DFT results

intermetallic Nb₃Pt₂ in No. 139 | r2SCAN+SOC | volume 17.0 Å³ per atom
niobium oxide diiodide (NbOI₂) in No. 12 | DFT-LDA (remark: doubtful) | electron effective mass m* 0.41 m0
Mn₄VFeGe₂N₂ in No. 97 | TASK (remark: doubtful) | electronic DOS in a window of about ±0.2 eV centered on the Fermi energy 0.664 states/eV per atom | electron spin polarization in an energy window around EF -61.40 % | highest spin moment of any atom 3.047 μB
scandium iron gallium germanide (Sc₂FeGa₄Ge₂) in No. 139 | MACE-MPA-0 (machine-learned potential) | GH 43.04 GPa | Young's modulus (Voigt–Reuss–Hill average) 111.1 GPa | elastic stiffness c11 149.0 GPa | elastic stiffness c12 40.81 GPa | elastic stiffness c13 65.03 GPa | elastic stiffness c33 159.3 GPa